Calculations on Cd4KAs3 (R-3m) with r²SCAN yield a density of states within about 0.4 eV of the Fermi level of 0.060 states/eV per atom. With r²SCAN, we obtain for a neutral titanium vacancy in Al3Co3WTi (P-4m2) (32-atom host supercell) a density of states within about 0.4 eV of the Fermi level of 0.645 states/eV per atom, a spin polarisation near the Fermi level of -22.24 %, a net spin moment of the cell of 22.69 μB and a largest spin moment on one atom of 1.842 μB. With WC, we obtain for WZnF6 (R-3) a density of states within about 0.4 eV of the Fermi level of 0.991 states/eV per atom. With GGA-PBEsol, we obtain for Ni4Co2Fe3Mn3 (P4mm) a density of states within about 0.4 eV of the Fermi level of 1.206 states/eV per atom, a spin polarisation near the Fermi level of 13.72 %, a shear modulus (Hill average) of 128.6 GPa, a Young's modulus (Hill average) of 325.1 GPa, an elastic constant C11 of 445.9 GPa and an elastic constant C12 of 49.53 GPa. With rVV10, we obtain for Fe11Si5 (Pm-3m) a density of states within about 0.4 eV of the Fermi level of 0.804 states/eV per atom, a spin polarisation near the Fermi level of 41.53 % and a largest spin moment on one atom of 2.563 μB. With r²SCAN, we obtain for bismuth replacing titanium in Ti2ScBa3O9 (P-3m1) (1-in-4 replacement) a density of states within about 0.4 eV of the Fermi level of 0.320 states/eV per atom, a spin polarisation near the Fermi level of -31.03 %, a net spin moment of the cell of 0.987 μB and a largest spin moment on one atom of 0.199 μB. Calculations on Co5Rh3Ru2 (P3m1) with OFR2 yield a density of states within about 0.4 eV of the Fermi level of 1.158 states/eV per atom, a spin polarisation near the Fermi level of -15.76 % and a largest spin moment on one atom of 1.826 μB. With r2SCAN+SOC, we obtain for a neutral tin vacancy in SnInZr2 (P4/mmm) (32-atom host supercell) a density of states within about 0.4 eV of the Fermi level of 0.565 states/eV per atom.